First-principles data

## ScZrCu4Ga2 in P-6m2, neutral Cu vacancy defect (Vac_Cu) (next to 4 Cu, 3 Ga, 3 Sc and 1 Zr), 32-atom supercell, referenced to the pure elements
r2SCAN results
formation energy: 0.96 eV

## HfGeO4 in P4/nbm, Y substituting for Hf, 1 in 8
r2SCAN results
remark: doubtful
substitution energy: 2.21 eV

## BaTiBi3 in P63/mmc, (10-10) surface plane, 6.5 Å thick film
r2SCAN results
surface energy: 0.29 J/m²

## Rh5Al in Cmmm, Pb substituting for Al, 1 in 6
vdW-DF3-opt1 results
density of states within about 0.4 eV of the Fermi level: 1.163 states/eV per atom